DFT results

B in +1% strained Si(001) in the presence of As (Δμ = −0.66 eV)
functional: LDA
surface-clearing potential: -0.913 eV
average surface stress τ_avg: 1.95 N/m
distance to the nearest phase boundary: 0.25 eV
energy of segregation: 0.00570 eV